According to r²SCAN+rVV10, triclinic CdC<sub>2</sub>O<sub>2</sub>N<sub>2</sub>H<sub>6</sub>I<sub>2</sub> (P-1, No. 2) has a ΔH<sub>f</sub> of -0.60 eV atom⁻¹.
According to r²SCAN+U, rhombohedral Li<sub>3</sub>CrCl<sub>6</sub> (R-3, No. 148) has an effective mass of conduction electrons within the a–b plane of 7.3 m₀ and an electron m* (∥ c) of 12 m₀.
At the HSE06 hybrid DFT level, tetragonal Cs<sub>3</sub>Pd<sub>2</sub>Br<sub>7</sub> (I4/mmm, No. 139) shows a theoretical direct band gap of 1.62 eV.
At the r2SCAN meta-GGA level, tetragonal Sr<sub>2</sub>Pt<sub>4</sub>AgGe<sub>3</sub> (P-4m2, No. 115) shows a volume of 20.1 Å³ per atom.